At the r2SCAN level, Ni2B (Fm-3m) shows a density of 7.62 g/cm³, an energy above competing phases of 38 meV/atom, a cohesive energy of 5.42 eV/atom and a states at Fermi level of 0.40 per eV per atom. Experiment gives Ni2B (CuAl2 type, I4/mcm) a density of 7.9 g/cm³.
At the r2SCAN level, V3PtO (Pm-3m) shows a largest atomic moment of 1.39 μB, a magnetisation of 0.00 T, a size of the spin polarisation at Fermi level of 0.0 % and a lead of parallel spins over the best other order of -130 meV per magnetic atom.
According to PBEsol, Sc2Zn3Ge (No. 166) has a density of 6.08 g/cm³ and a states at Fermi level of 0.69 per eV per atom.
According to HSE06, Tl2PdAs2Se6 (No. 147) has a calculated least direct gap of 0.74 eV.